Simulation summary

With GFN1-xTB (tight binding), we obtain for SiGe (Pm) a cell volume per atom of 23.1 Å3/atom.